Calculated properties

Compound  Case  Method  D_calc [g/cc]  Mean NN distance [Å]  Minimum first-shell distance around As [Å]  Maximum first-shell As–neighbour separation r_max [Å]  Perpendicular strain ε⊥ along the (001) normal [%]  experiment
zincblende aluminum arsenide  -3% biaxial strain in the (001) plane  DFT-PBE  3.717  2.456  2.456  2.456  2.758  unstrained AlAs (zincblende, F-43m): density = 3.76 g/cm³